Calculated properties

compound, system, theory, remark, result
bare Ru(0001), "reaction Cu(hfac)2 → Cu(hfac)* + hfac* (Cu(hfac)2 = bis(hexafluoroacetylacetonato)copper) at a full inhibitor layer of aniline (bound by aniline → C6H6N* + ½ H2; 1.9 per nm²), less one molecule per cell,, 1.57 nm² cell", optB88-vdW//r2SCAN+rVV10, not checked against measurements, energy of the adsorbed products relative to the separated reactants -3.98 eV
amorphous SiO2 film surface with an areal OH density of 4.1/nm², "reaction O-H* + Ru(acac)2(CO)2 → O-Ru(acac)(CO)2* + Hacac (Ru(acac)2(CO)2 = bis(acetylacetonato)dicarbonylruthenium) at a full inhibitor layer of bis(dimethylamino)dimethylsilane (bound by SiMe2(NMe2)2 + H* → SiC4H12N* + C2H7N; 2.1 per nm²), 10 Pa gas pressure, 1.45 nm² cell", transition-state theory on ωB97M-V//r2SCAN+rVV10, "not checked against measurements; from a constrained structure, not a true saddle; one patch of a glass that a learned potential made; the slab has a lower form; the top may be a constrained point on the way into the layer; with estimated vibrations", "activation energy of the reaction from the adsorbed state, from the local Arrhenius slope at 250 °C 1.57 eV; log10 of the rate constant from the adsorbed state in s⁻¹ at 250 °C -4.4; decadic logarithm of the reverse reaction rate constant, k in s⁻¹, at 250 °C 7.0; log10 γ (γ = reaction probability per collision) at 250 °C -16.1"
bare TiN(100), "reaction [C6H6N]* + InCp → C5H5* + [C6H6N]In (InCp = (cyclopentadienyl)indium) at a full inhibitor layer of aniline (bound by aniline → C6H6N* + ½ H2; 4.5 per nm²), 1.78 nm² cell, gas at 10 Pa", transition-state theory on r2SCAN+rVV10, "not checked against measurements; from a constrained structure, not a true saddle; its electronic state is in doubt; the final products' energy is unknown; with estimated vibrations", "base-10 logarithm of the per-site net rate in s⁻¹ at 150 °C, assuming no competing reactions -44.4; base-10 logarithm of the per-site net rate in s⁻¹ at 250 °C, assuming no competing reactions -35.9; base-10 logarithm of the per-site net rate in s⁻¹ at 350 °C, assuming no competing reactions -30.0"
amorphous HfO2 film surface with an areal OH density of 6.7/nm², "HfCl4 adsorbed on a full inhibitor layer of 1,2,4-triazole (bound by triazole + OH* → C2H2N3* + H2O; 4.2 per nm²), less one molecule per cell,, 10 Pa gas pressure, 1.19 nm² cell", transition-state theory on HSE06-D3(BJ)//r2SCAN+rVV10, "not checked against measurements; one patch of a glass that a learned potential made; the adsorbed precursor has a lower state, perhaps behind a barrier; with estimated vibrations", "base-10 logarithm of the equilibrium fractional coverage of the intact adsorbate at 250 °C, without reactions 0.0"
clean tungsten (110) surface, "bis(ethylcyclopentadienyl)ruthenium adsorbed on a full inhibitor layer of butanethiol (bound by BuSH → C4H9S* + ½ H2; 6.1 per nm²), less one molecule per cell,, 1.48 nm² of surface per supercell", r2SCAN+rVV10, not checked against measurements; the reference layer relaxed to a lower form, non-dissociative adsorption energy (negative if bound) -0.59 eV
clean copper (111) surface, "reaction Ru(EtCp)2 → C14H17Ru* + H* (by C-H scission; Ru(EtCp)2 = bis(ethylcyclopentadienyl)ruthenium) at a full inhibitor layer of isopropanol (bound by iPrOH → C3H7O* + ½ H2; 3.4 per nm²), 1.48 nm² of surface per supercell", r2SCAN+rVV10, "the inhibitors move aside, over an unknown barrier", reacting C-H distance at the transition state 1.80 Å; reacting H-Cu distance at the transition state 1.61 Å; reacting C-Cu distance at the transition state 2.05 Å
native-oxide model for ruthenium consisting of a disordered RuO2 layer on Ru(0001) with 3.8 OH per square nanometre, "MoCl5 adsorbed on a full inhibitor layer of acetylacetone (enol) (bound by Hacac + OH* → C5H7O2* + H2O; 2.5 per nm²), less one molecule per cell,, 10 Pa gas pressure, 1.57 nm² cell", transition-state theory on optB88-vdW//r2SCAN+rVV10, not checked against measurements; its electronic state is in doubt; one patch of a glass that a learned potential made; with estimated vibrations, "base-10 logarithm of the equilibrium fractional coverage of the intact adsorbate at 400 °C, without reactions 0.0"